Simulation summary

| crystal | system | functional | remark | isotropic ¹¹⁵In HFCC [MHz] | ¹¹⁵In A-tensor principal value (smallest by absolute value) [MHz] | intermediate-magnitude principal value of the ¹¹⁵In hyperfine tensor [MHz] | principal ¹¹⁵In hyperfine coupling constant of greatest magnitude [MHz] |
|---|---|---|---|---|---|---|---|
| amorphous InGaZnO4 | In atom (neighbours O at 2.02, 2.08, 2.10, 2.10 and 2.36 Å; nearest metal Ga at 3.20 Å; 3.57 Å from the defect) at interstitial H (charge 0; as H on metal; nearest metals Zn at 1.7 Å, Zn at 1.7 Å, Ga at 3.1 Å, Ga at 3.2 Å and Zn at 3.4 Å) | HSE06 on r2SCAN geometries | a learned potential made the glass; the structure isn't a minimum in HSE06; this method's Ga and In couplings were 30 to 70% too small in two measured radicals; the isotropic part lacks core polarization; this form is never the stable one in HSE06 | -19.7 | -19.4 | -19.4 | -20.4 |